Crystal & Case & Method & Remark & σ_MT(E = 100 eV) [Å²] & σ_MT(E = 300 eV) [Å²] & σ_MT(E = 1000 eV) [Å²] & σ_MT(E = 3000 eV) [Å²] \\
\hline
pair of neutral B and Sn atoms in vacuum & vs. E_cm, classical scattering on the repulsive part of V(r), lowest state found & scalar-relativistic MP2 & not checked against measurements & 2.62 & 1.47 & 0.684 & 0.289 \\
pair of neutral Co and Cu atoms in vacuum & vs. E_cm, classical scattering on the repulsive part of V(r), lowest state found & scalar-relativistic r2SCAN & not checked against measurements & 3.29 & 2.05 & 1.08 & 0.573 \\